Computed values

a-CaMgSi2O6, reaction Mg-O + NH3 → Mg-NH2 + H-O of one molecule with one Mg-O bond, low-product bond of 1.97 Å, the attacked Mg in 4-fold O coordination, the leaving O linked to 1 Si and 2 Mg at 112° and 125° to the bond | r²SCAN+rVV10 (remark: this method missed its lab check on reaction energies; a learned potential made the glass; other bonds change too; the search is unsure in glasses with a metal; the attacked bond doesn't fully break) | Gibbs energy of reaction ΔrG (25 °C, all partial pressures 1 bar): 0.74 eV | Gibbs energy of reaction ΔrG (400 °C, all partial pressures 1 bar): 1.36 eV | Gibbs energy of reaction ΔrG (900 °C, all partial pressures 1 bar): 2.15 eV
amorphous sp² network of BN, reaction B-N + H2S → B-SH + H-N of one molecule with one B-N bond, at a typical 1.51 Å bond making B–N–B angles of 102° and 125°, target B bonded to 3 N, leaving N to 3 B | r²SCAN+rVV10 (remark: this method missed its lab check on reaction energies; the glass is a bond-switching model; other bonds change too) | Gibbs energy of reaction ΔrG (25 °C, all partial pressures 1 bar): 1.65 eV | Gibbs energy of reaction ΔrG (400 °C, all partial pressures 1 bar): 2.34 eV | Gibbs energy of reaction ΔrG (900 °C, all partial pressures 1 bar): 3.22 eV
a-MgSiO3, reaction Si-O + H2 → Si-H + H-O of one molecule with one Si-O bond, attack at Si with 4 O nearest neighbors, breaking a typical 1.68 Å bond to O, which has 2 Si and 1 Mg neighbors and bond angles of 90° and 154° with that bond | r²SCAN+rVV10 (remark: this method missed its lab check on reaction energies; a learned potential made the glass; other bonds change too; the search is unsure in glasses with a metal) | Gibbs energy of reaction ΔrG (25 °C, all partial pressures 1 bar): 2.18 eV | Gibbs energy of reaction ΔrG (400 °C, all partial pressures 1 bar): 2.68 eV | Gibbs energy of reaction ΔrG (900 °C, all partial pressures 1 bar): 3.36 eV
silicon-rich hydrogenated amorphous silicon nitride (SiN:H) with 13% H (modelled as Si52N56H16), reaction Si-N + HBr → Si-Br + H-N of one molecule with one Si-N bond, at one 1.75 Å bond picked as typical, with the attacked Si bonded to 1 H and 3 N, and the leaving N to 3 Si at angles of 108° and 133° to the bond | r²SCAN+rVV10 (remark: this method missed its lab check on reaction energies; the glass is a bond-switching model) | Gibbs energy of reaction ΔrG (25 °C, all partial pressures 1 bar): 1.05 eV | Gibbs energy of reaction ΔrG (400 °C, all partial pressures 1 bar): 1.64 eV | Gibbs energy of reaction ΔrG (900 °C, all partial pressures 1 bar): 2.41 eV